DFT results

| formula | space group | case | method | remark | result |
|---|---|---|---|---|---|
| β-Ge$_{3}$N$_{4}$ | - | carbon substitutional on nitrogen (C$_{\mathrm{N}}$) (site 2 of 2), 12.5% C substitution | PBE | doubtful | calculated widest DOS gap near the Fermi level E$_{F}$ 0.946 eV |
| ZrSiC2 | P3m1 | - | HSE06 | - | calculated widest DOS gap near the Fermi level E$_{F}$ 1.863 eV; calculated energy separation between the highest filled and lowest empty states 1.863 eV |
| GeSi$_{3}$ | No. 1 | neutral missing germanium atom (v$_{\mathrm{Ge}}$) (site 2 of 3), 24-atom simulation cell | HSE06 | doubtful: the cell, or its vacuum, may be too small for this result | calculated widest DOS gap near the Fermi level E$_{F}$ 0.786 eV; calculated energy separation between the highest filled and lowest empty states 0.786 eV |
| MgZnSi$_{2}$As$_{4}$ | No. 82 | gallium substitutional on silicon (Ga$_{\mathrm{Si}}$) (site 1 of 2), 25% Ga substitution | r2SCAN | - | calculated widest DOS gap near the Fermi level E$_{F}$ 1.439 eV; calculated energy separation between the highest filled and lowest empty states 0.000 eV |